First-principles data

[r2SCAN] LaTaO4 in No. 15, 300 K: κ_ph = 3.7 W m⁻¹ K⁻¹, lattice thermal conductivity κ_pure of isotopically pure material = 3.7 W m⁻¹ K⁻¹, lattice thermal conductivity at a grain size of 100 nm = 2.9 W m⁻¹ K⁻¹, lattice contribution to the thermal diffusivity = 1.6 mm²/s, C_V/V = 2.34 MJ/(m³ K), heat-capacity-weighted anharmonic linewidth-to-frequency ratio in percent = 2.9
[r²SCAN + SOC] Sr2B2O5 in No. 14, conduction electrons: Seebeck coefficient (1e+18 cm⁻³ doping, 900 K) = -550 uV/K, Seebeck coefficient (1e+19 cm⁻³ doping, 900 K) = -353 uV/K, Seebeck coefficient (1e+20 cm⁻³ doping, 900 K) = -168 uV/K